Simulation summary

[LAK ΔSCF on r²SCAN geometries] a-InGaZnO4, Ga atom (neighbours O at 1.84, 1.87 and 1.89 Å; H at 1.60 Å; nearest metal Zn at 2.72 Å; 1.6 Å from the defect) at interstitial H (charge -1; as H on metal; nearest metals Ga at 1.6 Å, Zn at 1.8 Å, Zn at 2.9 Å, Ga at 3.1 Å and Zn at 3.5 Å) (remark: not checked against measurements; a learned potential made the glass; usually not the lowest form at this charge; includes a lasting rearrangement of the glass; without the cell's charged background, about 0.2 eV higher per unit of positive charge): core-level Ga 2p binding-energy shift (relative to its element's mean in the defect-free film) = 0.11 eV
[HSE06 ΔSCF on r²SCAN geometries] amorphous Ga2O3, Ga atom (neighbours O at 1.80, 1.86, 1.87 and 1.87 Å; nearest metal Ga at 2.99 Å; 2.43 Å from the defect) at interstitial H (charge +1; as a hydroxyl; nearest metals Ga at 2.4 Å, Ga at 2.4 Å, Ga at 2.7 Å, Ga at 2.7 Å and Ga at 2.7 Å) (remark: not checked against measurements; a learned potential made the glass; without the cell's charged background, about 0.2 eV higher per unit of positive charge): core-level Ga 2p binding-energy shift (relative to its element's mean in the defect-free film) = 0.20 eV
[PBEsol ΔSCF on r²SCAN geometries] wurtzite GaN [P63mc], In on Ga's site, charge 0, atom: Ga with 4 N at 1.94 to 1.97 Å, 5.2 Å from the defect (remark: such values missed their lab check, which had only other elements): core-level Ga 2p binding-energy shift (relative to the perfect crystal) = 0.04 eV
[r²SCAN ΔSCF] amorphous multicomponent oxide with In, Ga and Zn cations in a mole ratio of 3:1:2, Ga atom (with a share of the trapped electrons; neighbours O at 1.86, 1.88 and 1.97 Å; nearest metal In at 2.59 Å; 2.98 Å from the defect) at an O vacancy holding one H (charge -1; as H on metal; the missing O was bonded to 2 In and 1 Ga; nearest metals In at 2.0 Å, In at 2.3 Å, Ga at 2.4 Å, Ga at 3.0 Å and Zn at 3.5 Å) (remark: not checked against measurements; a learned potential made the glass; metals trap two of the electrons, and in HSE06 such forms are almost never as stable as charge +1; without the cell's charged background, about 0.2 eV higher per unit of positive charge): core-level Ga 2p binding-energy shift (relative to its element's mean in the defect-free film) = -0.35 eV
[HSE06 ΔSCF on r²SCAN geometries] amorphous oxide of In and Ga in the atomic ratio 1:5, Ga atom (neighbours O at 1.86, 1.89, 1.98 and 2.03 Å; H at 1.69 Å; nearest metal Ga at 2.96 Å; 1.69 Å from the defect) at an O vacancy holding one H (charge +1; as H on metal; the missing O was bonded to 1 In and 3 Ga; nearest metals Ga at 2.0 Å, In at 2.3 Å, Ga at 2.4 Å, Ga at 2.9 Å and In at 3.6 Å) (remark: not checked against measurements; a learned potential made the glass; without the cell's charged background, about 0.2 eV higher per unit of positive charge): core-level Ga 2p binding-energy shift (relative to its element's mean in the defect-free film) = -0.09 eV
[r²SCAN ΔSCF] amorphous multicomponent oxide with In, Ga and Zn cations in a mole ratio of 1:1:4, Ga atom (neighbours O at 1.81, 1.85, 1.88 and 1.96 Å; nearest metal Zn at 2.95 Å), defect-free, melt-quenched sample 4 (remark: not checked against measurements; a learned potential made the glass): core-level Ga 2p binding-energy shift (relative to its element's mean in the defect-free film) = 0.45 eV
[HSE06 ΔSCF on r²SCAN geometries] amorphous In-Ga-Zn oxide (In:Ga:Zn = 1:4:1), Ga atom (with a share of the trapped electrons; neighbours O at 1.86, 1.88 and 1.90 Å; nearest metal Ga at 2.52 Å; 1.61 Å from the defect) at an O vacancy (charge 0; the missing O was bonded to 3 Ga; nearest metals Ga at 1.6 Å, Ga at 1.7 Å, Ga at 2.4 Å, Ga at 2.8 Å and Ga at 3.2 Å) (remark: not checked against measurements; a learned potential made the glass): core-level Ga 2p binding-energy shift (relative to its element's mean in the defect-free film) = -0.15 eV
[r²SCAN ΔSCF] amorphous In-Ga oxide (In:Ga = 1:1), Ga atom (neighbours O at 1.80, 1.83, 1.87 and 1.91 Å; nearest metal Ga at 3.07 Å), defect-free, quenched sample 1 (remark: not checked against measurements; a learned potential made the glass): core-level Ga 2p binding-energy shift (relative to its element's mean in the defect-free film) = 0.28 eV
[PBEsol ΔSCF on r²SCAN geometries] zinc-blende gallium(III) arsenide [F-43m], B_{Ga}–V_{Ga} complex, charge -3, atom: Ga with 4 As at 2.42 to 2.49 Å, 3.9 Å from the defect (remark: such values missed their lab check, which had only other elements; one k-point can split like atoms by about 0.3 eV): core-level Ga 2p binding-energy shift (relative to the perfect crystal) = -0.78 eV
[r²SCAN ΔSCF] amorphous multicomponent oxide with In, Ga and Zn cations in a mole ratio of 5:1:3, Ga atom (neighbours O at 1.93, 1.93, 1.99 and 2.03 Å; H at 1.66 Å; nearest metal Zn at 3.12 Å; 1.66 Å from the defect) at an O vacancy holding two H (charge 0; as two H on metals; the missing O was bonded to 3 In and 1 Ga; nearest metals Ga at 1.9 Å, In at 2.3 Å, In at 2.3 Å, In at 2.4 Å and In at 3.5 Å) (remark: not checked against measurements; a learned potential made the glass): core-level Ga 2p binding-energy shift (relative to its element's mean in the defect-free film) = 0.13 eV
[LAK ΔSCF on r²SCAN geometries] amorphous In-Ga oxide (In:Ga = 3:1), Ga atom (neighbours O at 1.79, 1.82 and 1.83 Å; H at 1.67 Å; nearest metal Ga at 3.06 Å; 1.67 Å from the defect) at an O vacancy holding one H (charge -1; as H on metal; the missing O was bonded to 2 In and 2 Ga; nearest metals Ga at 2.0 Å, In at 2.2 Å, In at 2.4 Å, Ga at 2.5 Å and Ga at 3.3 Å) (remark: not checked against measurements; a learned potential made the glass; it may ionize in a larger cell; metals trap two of the electrons, and in HSE06 such forms are almost never as stable as charge +1; includes a lasting rearrangement of the glass; without the cell's charged background, about 0.2 eV higher per unit of positive charge): core-level Ga 2p binding-energy shift (relative to its element's mean in the defect-free film) = -0.15 eV
[r²SCAN ΔSCF on HSE06 geometries] pseudomorphic Al0.25Ga0.75N/GaN(0001), Ga atom (bonded to 4 N at 1.92 to 1.95 Å; 3.8 Å from the defect's centre; 4.2 Å into the GaN from the interface at the N face (000-1) of GaN) at interstitial H (charge -1; 5.5 Å into the GaN from the interface at the Ga face (0001) of GaN) in a stack (remark: atoms' shifts narrowly missed their lab check; one small model of the interface; the alloy is an ordered stand-in): core-level Ga 2p binding-energy shift (relative to the same atom without the defect) = -0.44 eV
[PBEsol ΔSCF on HSE06 geometries] amorphous HfO2 on amorphous InGaZnO4, Ga atom (bonded to 3 O at 1.87 to 1.94 Å and 1 In at 2.70 Å; 1.7 Å from the defect's centre; 6.8 Å into the amorphous InGaZnO4 from the interface) at an O vacancy (charge 0; 5.2 Å into the amorphous InGaZnO4 from the interface) in a stack (remark: atoms' shifts narrowly missed their lab check; one small model of the interface): core-level Ga 2p binding-energy shift (relative to the same atom without the defect) = -0.37 eV, initial-state part of the Ga 2p shift (relative to the same atom without the defect) = 0.27 eV, final-state (screening) part of the Ga 2p shift (relative to the same atom without the defect) = -0.64 eV
[r²SCAN ΔSCF] amorphous oxide of Ga and Zn in the atomic ratio 5:1, Ga atom (with a share of the trapped electrons; neighbours O at 1.89, 1.98 and 2.05 Å; nearest metal Ga at 2.48 Å; 1.66 Å from the defect) at an O vacancy holding one H (charge -1; as H on metal; the missing O was bonded to 3 Ga; nearest metals Ga at 1.5 Å, Ga at 1.7 Å, Ga at 2.1 Å, Ga at 3.2 Å and Ga at 3.4 Å) (remark: not checked against measurements; a learned potential made the glass; metals trap two of the electrons, and in HSE06 such forms are almost never as stable as charge +1; without the cell's charged background, about 0.2 eV higher per unit of positive charge): core-level Ga 2p binding-energy shift (relative to its element's mean in the defect-free film) = -0.69 eV
[HSE06 ΔSCF on r²SCAN geometries] amorphous multicomponent oxide with In, Ga and Zn cations in a mole ratio of 1:3:2, Ga atom (with a share of the trapped electrons; neighbours O at 1.89, 1.90 and 1.99 Å; nearest metal Ga at 2.45 Å; 3.46 Å from the defect) at interstitial H (charge -1; as a hydroxyl; nearest metals Ga at 2.4 Å, Zn at 2.7 Å, Ga at 2.9 Å, In at 3.1 Å and In at 3.2 Å) (remark: not checked against measurements; a learned potential made the glass; metals trap two of the electrons, and in HSE06 such forms are almost never as stable as charge +1; includes a lasting rearrangement of the glass; without the cell's charged background, about 0.2 eV higher per unit of positive charge): core-level Ga 2p binding-energy shift (relative to its element's mean in the defect-free film) = -0.19 eV